Calculated properties

compound; symmetry; case; method; remark; result
otherwise H-saturated Si(110); -; "reaction GeCl2(g) → GeCl2* (addition to dangling bonds; the Ge atom bridges the two sites) at two bonded surface atoms (bare Si and bare Si), 1.25 nm² cell"; RPBE//r2SCAN+rVV10; not checked against measurements; reaction energy (from the separated reactants to the product) -0.60 eV
Al(CH3CH(CH2)CH3)3 adsorbed on Al-terminated θ-CuAl2(001) precovered with 15.9 Al per nm²; -; 1.83 nm² cell; r2SCAN+rVV10//rev-vdW-DF2; "the same calculation in rev-vdW-DF2 missed its lab check on clean surfaces; the surface itself rearranges; a bond is so stretched that an adsorbate may be little more than its pieces; an adsorbed state may be short-lived"; adsorption energy (negative if bound) -1.45 eV
amorphous InGaZnO4; -; "Zn atom (bonded to 5 O; 2.98 Å from the defect) at an O vacancy holding two H (charge +2; as one H on metal and a hydroxyl; the missing O was bonded to 3 In and 1 Ga; nearest metals In at 2.1 Å, In at 2.2 Å, Ga at 2.3 Å, In at 2.4 Å and Ga at 3.4 Å)"; r2SCAN; "such values missed their lab check; a learned potential made the glass"; "quadrupole coupling C_Q of ⁶⁷Zn -12.1 MHz; field-gradient asymmetry η 0.77"
Cl loss from MoO₂Cl₂* to give MoO₂Cl* and Cl* on the Si-terminated (112) facet of tetragonal-phase MoSi₂ already carrying 12.1 O adatoms per nm²; -; 1.24 nm² cell; optB88-vdW//rev-vdW-DF2; "the same calculation in rev-vdW-DF2 missed its lab check on clean surfaces' barriers; the layer has a lower arrangement that the search missed; the saddle has no imaginary mode on a rigid slab; the surface itself rearranges; the layer rearranges into a higher form than its reference, and a lower one may exist; may include a further rebuilding of the surface; DFT didn't follow the whole path"; energy of the transition state relative to the gas-phase reactant 1.18 eV
a single Fe adatom on Ag(111); -; -; transition-state theory on r2SCAN+rVV10; this method missed its lab check on barriers; rate per path of hopping in the easiest direction (25 °C) 7.8e+10 s⁻¹
α-Al₂O₃; -; As_Al defect, charge -2, As relaxed off the site, no free-carrier scattering, 1e20 defects/cm³; HSE06 (partly with r2SCAN force constants) + T-matrix and Boltzmann transport; "the same calculation in r2SCAN missed its lab check on dopants that give free carriers; the defect's scattering is probably a little low"; "mean phonon-defect scattering rate from the force-constant change alone (2 THz) 2.6 ns⁻¹; mean phonon-defect scattering rate from the force-constant change alone (3 THz) 16 ns⁻¹; mean phonon-defect scattering rate from the force-constant change alone (4 THz) 110 ns⁻¹; mean phonon-defect scattering rate from the force-constant change alone (6 THz) 280 ns⁻¹; mean phonon-defect scattering rate from the force-constant change alone (8 THz) 240 ns⁻¹; mean phonon-defect scattering rate from the force-constant change alone (12 THz) 260 ns⁻¹"
hydroxylated monoclinic HfO2(-111), with 2.3 terminal OH and 2.3 bridging OH per nm²; -; Zr atom (bonded to 3 N and 5 C) of intact adsorbed ZrCp(NMe2)3, coverage 0.76 per nm²; r2SCAN+rVV10; -; "shortest bond length Zr-N 2.05 Å; longest bond length Zr-N 2.27 Å; shortest bond length Zr-C 2.53 Å; longest bond length Zr-C 2.56 Å; height above the adsorbate-free surface's top heavy atom 2.5 Å"
B interstitial in an electrode/dielectric/electrode stack of (001)-oriented monoclinic HfO₂ between Ti₃AlC(001); -; in the electrode's outer plane at interface 1, 7.5×10¹³ per cm²; HSE06; "one site in one model; run without spin; only its sign was checked against measurements"; shift of the electron barrier (positive if the effective work function rises) 0.08 eV
α-cristobalite SiO2(101) with 4.9 single silanols per nm²; -; "surface O atom (bonded to H, and to C of the adsorbate; accepting an H bond from O, donating an H bond to O; 0.5 Å above the adsorbate-free surface's top heavy atom) beside reacted CF2 (turned into CHF2O (with OH from the slab, on Si)), coverage 0.61 per nm²"; r2SCAN ΔSCF on r2SCAN+rVV10 geometries; "its lab check passed, but had no case like this; other products may be lower"; "core-level O 1s binding energy (from the vacuum level of the adsorbate-free surface, calibrated to one measured line) 539.04 eV; core-level O 1s binding-energy shift (relative to the substrate's own line) 1.07 eV; initial-state part of the O 1s shift (relative to the substrate's own line) 0.66 eV; final-state (screening) part of the O 1s shift (relative to the substrate's own line) 0.41 eV"
reaction NH3* → NH2* + H* on Ru(0001) precovered with 1.9 chd per nm²; -; 1.59 nm² cell, chd: 1,3-cyclohexadiene; harmonic transition-state theory on RPBE//rev-vdW-DF2; any barrier to entering the layer is left out; log10 of the reaction probability per collision from the gas (300 °C, if the layer doesn't block it) -10.1
amorphous oxide with a metal composition of In:Ga:Zn = 2:3:1; -; "O atom (bonded to 2 In and 2 Ga; 3.05 Å from the defect) at an O vacancy holding two H (charge +2; as one H on metal and a hydroxyl; the missing O was bonded to 1 In and 2 Ga; nearest metals Ga at 2.0 Å, In at 2.0 Å, Ga at 2.5 Å, Zn at 3.5 Å and Ga at 3.5 Å)"; r2SCAN; "not checked against measurements; a learned potential made the glass; without the cell's charged background, about 0.2 eV higher per unit of positive charge; with the core hole its sign may differ"; "initial-state O 1s binding-energy shift (relative to its element's mean in the defect-free film) 0.43 eV; initial-state O 1s binding-energy shift (relative to the same atom without the defect) 0.53 eV"
single substitutional Mo impurity in the surface plane of W(100); -; -; rev-vdW-DF2; this method missed its lab check on pure metals; "substitution energy (Mo taken from solid Mo, W returned to solid W) -0.39 eV; segregation energy (from the like site 4.6 Å deep, negative if this site is favored) -0.35 eV"
proton dissociation step [Al(HSO₄)(H₂O)₅]^2+ <=> [Al(SO₄)(H₂O)₅]^+ + H^+ in water; -; ligand, in any protonation state: sulfate; ωB97M-V/C-PCM//B3LYP-D4 with no outer waters and a literature proton hydration energy; the same calculation in ωB97M-V/SMD missed its lab check; pKa at 25 °C -13.4
an O vacancy in amorphous In-Ga oxide (In:Ga = 3:1); -; 180-atom sample no. 1; DD-PBE0; "a learned potential made the glass; not checked against measurements"; long-range migration barrier from the deepest site (charge +2) 1.30 eV
hexagonal Hf₆PtAl₂; P-62m; r2SCAN structure; PBEsol + Boltzmann transport with a constant relaxation time; "the same calculation in r2SCAN missed its lab check on Hall coefficients for a constant mean free path; so anisotropic that a polycrystal's value can lie far from the mean"; "ordinary weak-field Hall coefficient at 295 K (negative if electron-like) (field along a) -2.50 ×10⁻¹⁰ m³/C; ordinary weak-field Hall coefficient at 295 K (negative if electron-like) (field along c) 10.7 ×10⁻¹⁰ m³/C; ordinary weak-field Hall coefficient at 295 K (negative if electron-like) (averaged over directions) 1.91 ×10⁻¹⁰ m³/C"
AlH₂(Me-amd) adsorbed on Al/Rh-terminated RhAl(110); -; Me-amd: N,N'-dimethylacetamidinate; RPBE//rev-vdW-DF2; the same calculation in rev-vdW-DF2 missed its lab check; "adsorption energy (negative if bound) -2.54 eV; formation energy (against Al(s), CH4(g), NH3(g) and H2(g)) 2.45 eV"